SrAlSiP3 in P21 | vdW-DF3-opt1 (remark: doubtful) | directionally averaged hole effective mass (harmonic mean) 0.649 mₑ